Calculated properties

Au4Ba2CuGe3 (space group P-4m2)
functional: r²SCAN
average DOS within approximately ±0.2 eV of the Fermi level: 0.391 states/eV per atom

Sn7Si2C3 (space group Cm)
functional: MACE-MPA-0 (machine-learned potential)
B_0: 80 GPa

Sr2AlNbO6 (space group Fm-3m), +1.2% uniaxial strain along [111]
functional: HSE06
remark: doubtful: the result may have an error that comes from the set-up or the analysis
average electron effective mass: 0.88 m_e

BaSe2Mo2O11 (space group Cmc21), +2.25% biaxial strain in the (010) plane
functional: optB88-vdW
strain-induced change in total energy: 5.373 meV/atom
average of the two in-plane principal stresses (tension taken as positive): 2.452 GPa

As2Te (space group P-3m1), P = 0.5 GPa
functional: r2SCAN+D3(BJ)
lattice parameter a: 3.912 Å
lattice parameter c: 16.56 Å
ρ_calc: 6.297 g/cc
mean NN distance: 2.709 Å
shortest bond length from Te to its first coordination sphere: 2.787 Å
longest Te–X distance (X = first-shell neighbor): 2.949 Å

Au7Pt2 (space group P-31m)
functional: OFR2
remark: doubtful: it includes the strain energy of another functional's geometry
formation enthalpy: 0.02 eV per atom

ordered Sr0.75Ca0.25MgO2 (space group Pm)
functional: r²SCAN
direction-averaged hole mass m_h (harmonic mean): 1.219 m_e

ordered W1.5Mo0.5CuAl5 (space group P4/mmm), biaxial ε_∥ = -0.5%, (001) plane
functional: HSE06
remark: doubtful: the average over energy may be far from the value at the Fermi level itself, and can even change the other way
average DOS within approximately ±0.4 eV of the Fermi level: 0.076 states/eV per atom

TiVN2 (space group R-3m), -2.4% uniaxial strain along [11-20]
functional: PBEsol
average DOS within approximately ±0.2 eV of the Fermi level: 0.522 states/eV per atom
⟨v_F⟩: 4.968 10⁵ m/s
strain-induced change in total energy: 7.843 meV/atom
uniaxial stress (tension positive): -11.68 GPa

LaPt2Zn2 (space group I4/mmm)
functional: PBEsol
formation enthalpy: -0.77 eV per atom

ordered CsTa0.75Nb0.25O3 (space group Im-3m)
functional: SevenNet-0 (machine-learned potential)
formation enthalpy: -2.37 eV per atom

Cu6AuSn (space group P-6m2)
functional: r²SCAN
B_0: 142 GPa

As2Ga2InN (space group P3m1)
functional: HSE06
average DOS within approximately ±0.4 eV of the Fermi level: 0.083 states/eV per atom

CoNb2Sb (space group P2_1/m)
functional: PBEsol
B_0: 170 GPa

Ag2CuNiSn4 (space group C2/m)
functional: HSE06
V/N: 20.4 Å³/atom

Hf11Ru (space group Immm), biaxial ε_∥ = -1.2%, (010) plane
functional: r²SCAN
lattice parameter a: 4.719 Å
cell length b: 7.525 Å
lattice parameter c: 14.28 Å
ρ_calc: 13.52 g/cc
mean NN distance: 2.855 Å
shortest bond length from Ru to its first coordination sphere: 2.683 Å